Calculated properties

| compound | space group | case | method | remark | result |
|---|---|---|---|---|---|
| orthorhombic ditungsten carbide(001) slab | - | 10.4 Å film | PBE | - | density of states within about 0.2 eV of the Fermi energy 0.620 states/eV per atom |
| W2Si3Ge | Amm2 | (010) surface, 4.6 Å film | PBE | doubtful | density of states within about 0.2 eV of the Fermi energy 0.767 states/eV per atom |
| niobium disulfide | R$\bar{3}$m, rhombohedral | 2D sheet, 2 layers | PBE+D3(BJ) | - | density of states within about 0.2 eV of the Fermi energy 0.579 states/eV per atom |
| Ag$_{3}$Pt | Pm$\bar{3}$m, cubic | - | PBE | doubtful | density of states within about 0.2 eV of the Fermi energy 0.287 states/eV per atom |
| NbV | - | (100)-oriented film, about 8 Å thick, with Ta for the outermost V | PBE | doubtful | density of states within about 0.2 eV of the Fermi energy 1.096 states/eV per atom |
| YPdGe(110) slab | F$\bar{4}$3m, cubic | 9.1 Å film | PBE | doubtful | density of states within about 0.2 eV of the Fermi energy 0.490 states/eV per atom |
| Cr$_{3}$GeN(100) slab | P$\bar{4}$2$_{1}$m, tetragonal | 10.6 Å film | LDA | doubtful: the average over energy may be far from the value at the Fermi level itself, and can even change the other way | density of states within about 0.2 eV of the Fermi energy 0.995 states/eV per atom |
| CsCl-type AuMg(110) slab | - | 13.8 Å film | PBE+D3(BJ) | - | density of states within about 0.2 eV of the Fermi energy 0.290 states/eV per atom |
| NiFe | - | (001)-oriented film, about 8 Å thick ({311} on the underlying cubic axes), with Ru for the outermost Fe | r2SCAN | - | density of states within about 0.2 eV of the Fermi energy 0.865 states/eV per atom; spin polarisation of the electronic states near the Fermi level -30.62 %; maximum site-projected spin moment 2.930 Bohr magnetons |
| Ta$_{2}$NbSi$_{6}$ | C222, orthorhombic | - | r2SCAN | - | density of states within about 0.2 eV of the Fermi energy 0.344 states/eV per atom |
| silver | - | (11$\bar{2}$0)-oriented film, about 7 Å thick | r²SCAN+D3(BJ) | doubtful: the k-mesh, or the interpolation on it, may be too coarse | density of states within about 0.2 eV of the Fermi energy 0.240 states/eV per atom |
| D022 tantalum trialuminide(100) slab | I4/mmm, tetragonal | 15.3 Å film | RPBE | - | density of states within about 0.2 eV of the Fermi energy 0.325 states/eV per atom |
| MoReS$_{4}$ | C2/m, monoclinic | 2D sheet, 2 layers | LDA | - | density of states within about 0.2 eV of the Fermi energy 0.501 states/eV per atom |
| Co3Pd | Pmmm | - | PBE | - | density of states within about 0.2 eV of the Fermi energy 1.014 states/eV per atom; spin polarisation of the electronic states near the Fermi level -72.74 %; maximum site-projected spin moment 1.831 Bohr magnetons |
| marcasite-type nickel diantimonide(010) slab | - | 6.3 Å film | PBEsol | - | density of states within about 0.2 eV of the Fermi energy 0.886 states/eV per atom |
| YGa$_{2}$ | - | (11$\bar{2}$0)-oriented film, about 8 Å thick, with Li for the outermost Ga | PBE | doubtful | density of states within about 0.2 eV of the Fermi energy 0.985 states/eV per atom |